Calculated properties

Crystal, Case, Functional, Remark, Isotropic ¹H hyperfine coupling [MHz], Principal ¹H hyperfine value (smallest in size) [MHz], Principal ¹H hyperfine value (middle in size) [MHz], Principal ¹H hyperfine value (largest in size) [MHz]
a-InGaZnO4 at a low density of 4.75 g/cm³, "H atom (neighbours Ga at 1.56 Å (which has 3 O); nearest O at 2.70 and 2.84 Å) at an O vacancy holding one H (charge 0; as H on metal; the missing O was bonded to 2 In and 1 Ga; nearest metals Ga at 1.7 Å, In at 2.7 Å, Zn at 3.3 Å, Ga at 3.3 Å and In at 3.4 Å)", DFT (r2SCAN), not checked against measurements; a learned potential made the glass, 3.7, 2.7, 3.1, 5.2